First-principles data

Er2CoGe2 (C2/m) by DFT (r2SCAN) → ρλ along the worst axis 41.5 ×10⁻¹⁶ Ω m²